Simulation summary

Crystal & Space group & Functional & Remark & Harmonic mean of the directional hole effective masses [m_e] \\
\hline
Pb6SnS7 & R-3m, no. 166 & r2SCAN & doubtful & 0.136 \\